gaseous FeCl(CO), name: carbonylchloroiron
functional: binary-encounter-Bethe (BEB) theory on G0W0 levels//ωB97X-D3(BJ)
remark: not checked against measurements
total electron-impact ionization cross section Q_ion(10 eV): 0.104 Å²
total electron-impact ionization cross section Q_ion(12 eV): 0.557 Å²
total electron-impact ionization cross section Q_ion(15 eV): 1.71 Å²
total electron-impact ionization cross section Q_ion(20 eV): 3.58 Å²
total electron-impact ionization cross section Q_ion(30 eV): 6.51 Å²
total electron-impact ionization cross section Q_ion(50 eV): 9.17 Å²

gaseous SiEt(NMe2), name: (dimethylamido)(ethyl)silicon
functional: binary-encounter-Bethe (BEB) theory on G0W0 levels//ωB97X-D3(BJ)
remark: not checked against measurements
total electron-impact ionization cross section Q_ion(10 eV): 0.670 Å²
total electron-impact ionization cross section Q_ion(12 eV): 1.58 Å²
total electron-impact ionization cross section Q_ion(15 eV): 3.52 Å²
total electron-impact ionization cross section Q_ion(20 eV): 7.73 Å²
total electron-impact ionization cross section Q_ion(30 eV): 13.6 Å²
total electron-impact ionization cross section Q_ion(50 eV): 17.9 Å²

gaseous MoMeF3, name: trifluoro(methyl)molybdenum
functional: binary-encounter-Bethe (BEB) theory on G0W0 levels//ωB97X-D3(BJ)
remark: not checked against measurements
total electron-impact ionization cross section Q_ion(10 eV): 0.0620 Å²
total electron-impact ionization cross section Q_ion(12 eV): 0.285 Å²
total electron-impact ionization cross section Q_ion(15 eV): 0.844 Å²
total electron-impact ionization cross section Q_ion(20 eV): 3.01 Å²
total electron-impact ionization cross section Q_ion(30 eV): 6.50 Å²
total electron-impact ionization cross section Q_ion(50 eV): 9.80 Å²

gaseous MoCl3Br2, name: dibromotrichloromolybdenum
functional: binary-encounter-Bethe (BEB) theory on Hartree-Fock orbitals with an ωB97M-V threshold
remark: not checked against measurements; its ionization threshold is unsure
total electron-impact ionization cross section Q_ion(10 eV): 0.0412 Å²

gaseous ZrCp(OH)3, name: (cyclopentadienyl)trihydroxozirconium
functional: binary-encounter-Bethe (BEB) theory on G0W0 levels//ωB97X-D3(BJ)
remark: not checked against measurements
total electron-impact ionization cross section Q_ion(10 eV): 0.260 Å²
total electron-impact ionization cross section Q_ion(12 eV): 1.18 Å²
total electron-impact ionization cross section Q_ion(15 eV): 3.66 Å²
total electron-impact ionization cross section Q_ion(20 eV): 8.39 Å²
total electron-impact ionization cross section Q_ion(30 eV): 15.2 Å²
total electron-impact ionization cross section Q_ion(50 eV): 21.2 Å²

gaseous Al(iBu)3, name: triisobutylaluminium (TIBA)
functional: binary-encounter-Bethe (BEB) theory on G0W0 levels//ωB97X-D3(BJ)
remark: not checked against measurements
total electron-impact ionization cross section Q_ion(10 eV): 0.288 Å²
total electron-impact ionization cross section Q_ion(12 eV): 1.25 Å²
total electron-impact ionization cross section Q_ion(15 eV): 5.57 Å²
total electron-impact ionization cross section Q_ion(20 eV): 14.9 Å²
total electron-impact ionization cross section Q_ion(30 eV): 28.0 Å²
total electron-impact ionization cross section Q_ion(50 eV): 38.0 Å²

gaseous TiCl3(NEtMe), name: trichloro(ethylmethylamido)titanium
functional: binary-encounter-Bethe (BEB) theory on G0W0 levels//ωB97X-D3(BJ)
remark: not checked against measurements
total electron-impact ionization cross section Q_ion(10 eV): 0.0326 Å²
total electron-impact ionization cross section Q_ion(12 eV): 0.430 Å²
total electron-impact ionization cross section Q_ion(15 eV): 3.32 Å²
total electron-impact ionization cross section Q_ion(20 eV): 9.06 Å²
total electron-impact ionization cross section Q_ion(30 eV): 17.0 Å²
total electron-impact ionization cross section Q_ion(50 eV): 23.4 Å²

gaseous SeF, name: selenium monofluoride
functional: binary-encounter-Bethe (BEB) theory on G0W0 levels//ωB97X-D3(BJ)
remark: not checked against measurements
total electron-impact ionization cross section Q_ion(10 eV): 0.0239 Å²
total electron-impact ionization cross section Q_ion(12 eV): 0.370 Å²
total electron-impact ionization cross section Q_ion(15 eV): 0.960 Å²
total electron-impact ionization cross section Q_ion(20 eV): 1.99 Å²
total electron-impact ionization cross section Q_ion(30 eV): 3.52 Å²
total electron-impact ionization cross section Q_ion(50 eV): 4.79 Å²

gaseous GeF(dmamp), name: (1-dimethylamino-2-methyl-2-propoxo)fluorogermanium
functional: binary-encounter-Bethe (BEB) theory on G0W0 levels//ωB97X-D3(BJ)
remark: not checked against measurements
total electron-impact ionization cross section Q_ion(10 eV): 0.200 Å²
total electron-impact ionization cross section Q_ion(12 eV): 0.903 Å²
total electron-impact ionization cross section Q_ion(15 eV): 2.95 Å²
total electron-impact ionization cross section Q_ion(20 eV): 8.25 Å²
total electron-impact ionization cross section Q_ion(30 eV): 16.4 Å²
total electron-impact ionization cross section Q_ion(50 eV): 23.4 Å²

gaseous GeHF, name: fluorogermylene
functional: binary-encounter-Bethe (BEB) theory on G0W0 levels//ωB97X-D3(BJ)
remark: not checked against measurements
total electron-impact ionization cross section Q_ion(10 eV): 0.00221 Å²
total electron-impact ionization cross section Q_ion(12 eV): 0.338 Å²
total electron-impact ionization cross section Q_ion(15 eV): 0.849 Å²
total electron-impact ionization cross section Q_ion(20 eV): 1.96 Å²
total electron-impact ionization cross section Q_ion(30 eV): 3.50 Å²
total electron-impact ionization cross section Q_ion(50 eV): 4.70 Å²

gaseous MoClBr3, name: tribromochloromolybdenum
functional: binary-encounter-Bethe (BEB) theory on G0W0 levels//ωB97X-D3(BJ)
remark: not checked against measurements
total electron-impact ionization cross section Q_ion(10 eV): 0.160 Å²
total electron-impact ionization cross section Q_ion(12 eV): 0.872 Å²
total electron-impact ionization cross section Q_ion(15 eV): 4.30 Å²
total electron-impact ionization cross section Q_ion(20 eV): 9.76 Å²
total electron-impact ionization cross section Q_ion(30 eV): 16.2 Å²
total electron-impact ionization cross section Q_ion(50 eV): 20.5 Å²

gaseous GeH2(iBu), name: dihydrido(isobutyl)germanium
functional: binary-encounter-Bethe (BEB) theory on G0W0 levels//ωB97X-D3(BJ)
remark: not checked against measurements
total electron-impact ionization cross section Q_ion(10 eV): 0.338 Å²
total electron-impact ionization cross section Q_ion(12 eV): 0.852 Å²
total electron-impact ionization cross section Q_ion(15 eV): 2.79 Å²
total electron-impact ionization cross section Q_ion(20 eV): 6.70 Å²
total electron-impact ionization cross section Q_ion(30 eV): 12.1 Å²
total electron-impact ionization cross section Q_ion(50 eV): 16.0 Å²